Computed values

HfZrGe2As2 [P4mm], neutral Hf vacancy, 24-atom cell / HSE12 / D(E) averaged from about 0.4 eV below to about 0.4 eV above EF 0.352 states/eV per atom